First-principles data

We ran r2SCAN ΔSCF on r2SCAN+rVV10 geometries on a surface Hf atom (bonded to 6 O, and to F of the adsorbate; 1.9 Å below the adsorbate-free surface's top heavy atom; one of 2 alike) beside reacted NF3 (split into FNO (with O from the slab, with no bond to the surface) and 2 × F (on Hf)) on hydroxylated monoclinic HfO2(-111), with 2.3 terminal OH, 2.3 bridging OH and 2.3 H2O per nm² (coverage 0.76 per nm²) (remark: its lab check passed, but had no case like this; other products may be lower; less sure for a transition metal in a compound) and found that its XPS chemical shift of Hf 4f7/2 from the substrate component is 0.13 eV, its initial-state component of the Hf 4f7/2 binding energy shift with respect to the substrate line is -0.14 eV and its core-hole screening contribution to the Hf 4f7/2 BE shift relative to the substrate signal is 0.27 eV.